Calculated properties

| compound | system | theory | remark | C_Q (e²qQ/h) of ¹⁷O [MHz] |
|---|---|---|---|---|
| amorphous InGaZnO4 of low density (4.75 g/cm³) | O atom (bonded to 3 In and 1 Zn; 3.76 Å from the defect) at an O vacancy (charge +2; the missing O was bonded to 1 In and 2 Ga; nearest metals Ga at 1.9 Å, Ga at 2.0 Å, In at 2.4 Å, Ga at 3.3 Å and Ga at 3.5 Å) | LAK on r2SCAN geometries | such values missed their lab check; a learned potential made the glass | 2.69 |